Crystal, Symmetry, System, Functional, Remark, Result, measured
As₂Se₂S, C2/m, -, PBE+D3(BJ), -, mean nearest-neighbour (NN) distance of selenium for a coordination number of 3 2.632 Å; mean nearest-neighbour (NN) distance of sulfur for a coordination number of 3 2.512 Å, -
CaHgBi, F-43m, -, PBEsol, -, N(E) within ~0.4 eV of E_F 0.564 states/eV per atom, -
α-quartz SiO2, P3221, "(0001) surface, 5.4 Å film", RPBE, -, electron affinity χ 4.20 eV, "SiO2 (amorphous): electron affinity = 0.9 eV (300 K, approximate)"
Ga3Al3P2As4, P3m1, "neutral P vacancy (next to 1 Al and 3 Ga), 36-atom cell", PBE, doubtful, M_tot per cell 0.491 μB; largest on-site spin moment 0.041 μB, -
CaCu₅ intermetallic, P6/mmm, -, r²SCAN, -, a 5.068 Å; c-axis lattice parameter 3.993 Å; ρ 6.689 g cm⁻³; mean NN distance 2.550 Å; mean nearest-neighbour (NN) distance of copper for a coordination number of 6 2.487 Å, "a = 5.082, c = 4.078 Å (CaCu5 type)"
Hf₂ZrCN, R3m, "B atom occupying a C lattice site (B_C), B doping level: 25%", PBE, -, N(E) within ~0.4 eV of E_F 0.524 states/eV per atom, -
NbMo₂S₆ (niobium molybdenum sulfide), Cm, -, optB86b-vdW, doubtful, N(E) within ~0.4 eV of E_F 0.329 states/eV per atom, -
Li2PNO6, R32, "Mn substituting for Li, 1 in 8", PBE, "doubtful: the moment doesn't fit the electron count, so bands are partly filled on this k-mesh", M_tot per cell 4.593 μB; largest on-site spin moment 4.112 μB, -
InSc₃O₆ (indium scandium oxide), R3, "Pb atom occupying an In lattice site (Pb_In), sublattice concentration 1/4", PBEsol, -, "a 5.395 Å; c-axis lattice parameter 14.32 Å; doped-site bond distance d_avg, averaged over the 6 nearest neighbours 2.341 Å; lattice volume change on a per-atom basis 1.272 %", -
Ag₂PdP₂O₇, C2/c, -, revPBE, doubtful: it includes the strain energy of another functional's geometry, enthalpy of formation -1.25 eV/atom, -
(0001) A-lanthanum oxide surface, -, 12.1 Å thick film, PBE+D3, doubtful: it includes the strain energy of another functional's geometry, surface energy 0.91 J/m^2, -
MgZn4SSe4, R3m, "(11-20) surface, 6.0 Å film", PBEsol, -, mean NN distance 2.371 Å; z_max − z_min of the slab's atomic positions 4.518 Å; minimum interatomic distance 2.250 Å, -
Hf₂TaNbC₄ (hafnium tantalum niobium carbide), C2/m, "neutral C monovacancy (V_C) (site 4 of 4), 32-atom simulation cell", r²SCAN, -, average outward relaxation of the first-neighbor shell around the defect 0.056 Å; largest displacement of a host atom 0.074 Å, -
Mo₂SeTe₃, P3m1, "neutral Te monovacancy (V_Te) (site 1 of 3), 24 atoms per supercell, pure elements as reference", vdW-DF, doubtful: it includes the strain energy of another functional's geometry, defect formation enthalpy ΔH_f 1.67 eV, -
BaPbTi₂O₆ (barium lead titanium oxide), I4mm, "neutral native Ba interstitial (Baᵢ), 30-atom simulation cell", PBEsol, -, largest displacement of a host atom 1.054 Å, -
Au₄Al₅Ga₃ intermetallic, P-43m, -, MACE-MPA-0 (machine-learned potential), -, shear sound speed (polycrystalline) 1.927 km s⁻¹; Debye temperature Θ_D from the average sound velocity 242.1 K, -
Hf₃ZrAu₆In₆ intermetallic, I-42m, -, PET-MAD-S 1.6 (machine-learned potential), -, enthalpy of formation -0.32 eV/atom, -
chalcopyrite AgInSe2, I-42d, "(110) surface, 6.6 Å film", r²SCAN, -, surface energy 0.35 J/m^2, -
Bi₂GeO₅, Cmc2₁, "neutral O monovacancy (V_O) (1-fold site), 32 atoms per supercell, pure elements as reference", r2SCAN+rVV10, doubtful: it includes the strain energy of another functional's geometry, defect formation enthalpy ΔH_f 3.24 eV, -
(110) zinc-blende aluminum antimonide surface, -, 10.9 Å thick film, PBE, -, theoretical smallest direct gap 1.168 eV, "bulk AlSb (sphalerite, F-43m): smallest direct gap = 2.38 eV"
delafossite copper indium oxide, -, "Co atom occupying an In lattice site (Co_In), sublattice concentration 1/7", r²SCAN, -, M_tot per cell 4 μB; largest on-site spin moment 2.884 μB, -
InGaSSe, -, "Mg atom occupying an In lattice site (Mg_In) in a sheet, sublattice concentration 1/9", HSE06@PBE, doubtful, M_tot per cell 1 μB, -
PbSnTe₂ (lead tin telluride), P4/mmm, -, PBEsol, -, enthalpy of formation -0.32 eV/atom, -
(010) Hg₂ZnSSe₂ surface, Cm, 6.3 Å thick film, PBE, -, surface energy 0.21 J/m^2, -